Compound  Case  Method  Remark  Core-level Ti 2p3/2 binding-energy shift (relative to the substrate's own line) [eV]
bare TiN(111), ending in Ti  surface Ti atom (bonded to 3 N, and to 2 O of the adsorbate; 0.1 Å above the adsorbate-free surface's top heavy atom) beside reacted RuO4 (split into Ru (on Ti) and 4 × O (on Ti)), coverage 1.08 per nm²  PBEsol ΔSCF on r²SCAN+rVV10 geometries  its lab check passed, but had no case like this; other products may be lower  0.07
bare (101) surface of anatase TiO₂  surface Ti atom (bonded to 5 O and H, and to C of the adsorbate; 0.7 Å below the adsorbate-free surface's top heavy atom) beside intact adsorbed AlEt3, coverage 0.86 per nm²  HSE06 ΔSCF on r²SCAN+rVV10 geometries  its lab check passed, but had no case like this; at best metastable, as a reacted form is lower; less sure, as electrons probably drifted into a level that the hole pulls down; less sure for a transition metal in a compound  -0.33